First-principles data

Task: estimate the Stillinger-Weber (force field) result for Cd₃Hg₃S₅Te (space group P3m1, no. 156).
Answer: mean atomic volume 26.3 Å3/atom

Task: estimate the PBEsol result for ordered Sn₀.₅Si₀.₅O₂ (space group F222, no. 22).
Answer: calculated band gap 2.52 eV